Calculated properties

a-InGaZnO4, O atom (bonded to 3 In and 1 Zn; 2.82 Å from the defect) at an O vacancy (charge 0; the missing O was bonded to 3 In and 1 Ga; nearest metals Ga at 1.4 Å, In at 1.9 Å, In at 2.2 Å, In at 2.6 Å and Ga at 3.4 Å) / r2SCAN (remark: such values missed their lab check; a learned potential made the glass) / ¹⁷O quadrupolar coupling constant C_Q 3.57 MHz / asymmetry parameter η of the electric field gradient tensor 0.23
amorphous In-Ga-Zn oxide (In:Ga:Zn = 5:1:6), O atom (bonded to 2 In and 1 Zn; 3.22 Å from the defect) at interstitial H (charge -1; as H on metal; nearest metals In at 1.8 Å, Zn at 2.2 Å, Zn at 2.5 Å, Zn at 3.2 Å and In at 3.3 Å) / LAK on r²SCAN geometries (remark: such values missed their lab check; a learned potential made the glass; usually not the lowest form at this charge) / ¹⁷O quadrupolar coupling constant C_Q 2.72 MHz
In-Ga-Zn oxide (amorphous, 1:2:1 metal atomic ratio), O atom (bonded to 1 Ga and 2 Zn; 3.72 Å from the defect) at interstitial H (charge +1; as a hydroxyl; nearest metals Zn at 2.5 Å, Zn at 2.5 Å, Zn at 2.5 Å, Ga at 3.2 Å and Ga at 3.2 Å) / HSE06 on r²SCAN geometries (remark: such values missed their lab check; a learned potential made the glass) / ¹⁷O quadrupolar coupling constant C_Q 3.21 MHz
amorphous In-Zn oxide (In:Zn = 5:1), O atom (bonded to 3 In and 1 Zn; 3.10 Å from the defect) at interstitial H (charge -1; as H on metal; nearest metals In at 1.9 Å, In at 2.0 Å, In at 2.2 Å, In at 3.2 Å and Zn at 3.3 Å) / r2SCAN (remark: such values missed their lab check; a learned potential made the glass; usually not the lowest form at this charge) / ¹⁷O quadrupolar coupling constant C_Q -1.74 MHz / asymmetry parameter η of the electric field gradient tensor 0.37
non-crystalline In-Ga oxide of metal composition In:Ga = 1:1, O atom (bonded to 2 In and 2 Ga; 3.08 Å from the defect) at an O vacancy (charge +2; the missing O was bonded to 2 In and 1 Ga; nearest metals Ga at 2.5 Å, In at 2.5 Å, In at 2.6 Å, Ga at 2.7 Å and In at 3.4 Å) / r2SCAN (remark: such values missed their lab check; a learned potential made the glass; the sign means little, as η is near 1) / ¹⁷O quadrupolar coupling constant C_Q 2.85 MHz / asymmetry parameter η of the electric field gradient tensor 0.98